DFT results

When the (100) PbCd₄Te₅ surface (Imm2) (thickness t = 6.9 Å) is calculated with HSE12, the ionization energy is 5.46 eV. When Ti₃S (Cmcm) is calculated with HSE06, the calculated band gap is 0.00 eV. Measurements on Ti3S (phase not stated) find a band gap of 0 eV (metallic, no gap). We ran r²SCAN on In substituting for Zn in BaZnSe2 (P42/m) (1 in 8) and found that its substitution energy is 1.77 eV. We ran HSE06 on a Se_Zn center in gahnite (ZnAl₂O₄) (1/4 substitution) and found that its calculated widest gap near the Fermi level is 3.326 eV and its calculated gap between filled and empty levels is 3.326 eV. When the (110) surface of CrPd3Au (C2/c) (8.6 Å film) is calculated with PBEsol (remark: not the ground state), the net magnetic moment is 0.70 μB/atom. When a B_C center (next to 3 Mo and 3 Ti) in TiMo₃C₂N₂ (P3m1) (1/8 substitution) is calculated with PBEsol, the density of states within about 0.4 eV of the Fermi level is 0.450 states/eV per atom, the spin polarisation near the Fermi level is -1.51 %, the net spin moment of the cell is 1.486 μB and the largest spin moment on one atom is 0.223 μB. We ran LDA on the (101̄0) Ag₅Cu₄ surface (P31m) (thickness t = 4.1 Å) (remark: doubtful) and found that its density of states within about 0.2 eV of the Fermi level is 0.388 states/eV per atom. We ran PBEsol on a Vac_Mg[0] center in Mg₃Ir₂PtIn₃ (P6̄2m) (27-atom cell, chemical potentials of the pure elements) and found that its formation energy is 1.69 eV. When a Ge_Al center in HfRh₄Zn₂Al (P4/mmm) (1/4 substitution) is calculated with r²SCAN, the density of states within about 0.4 eV of the Fermi level is 0.204 states/eV per atom. When a sheet of InAlS₃ (C2/m) (1-layer-thick film) is calculated with r²SCAN+D3(BJ)-ATM, the formation energy is -0.95 eV/atom. We ran r²SCAN on LaWN₂ (C2/m) and found that its elastic Debye temperature is 477.2 K. We ran PBEsol on a neutral vanadium-on-titanium antisite defect (site 2 of 2) in ZrTi₂VN₄ (F222) (supercell size: 32 atoms) (remark: doubtful) and found that its mean outward shift of the defect site's first shell of neighbours is -0.004 Å and its largest shift of a host atom is 0.104 Å. We ran r²SCAN on an Oᵢ[0] center in ScIn₂Ga₂N₅ (R3m) (30-atom cell, chemical potentials of the pure elements) and found that its formation energy is 0.25 eV. When a Si_P center in InGaPSb (P3m1) (1/9 substitution) is calculated with r²SCAN+rVV10, the substitution energy is 1.38 eV. We ran PBEsol+D3 on the (010) surface of MgCdSSe (Pmc21) (7.2 Å film) and found that its ionization energy is 6.05 eV. We ran SCAN+rVV10 on the (100) CaIr₂GaSi surface (P4/nmm) (thickness t = 6.2 Å) (remark: doubtful: it includes the strain energy of another functional's geometry) and found that its surface energy is 1.87 J/m2.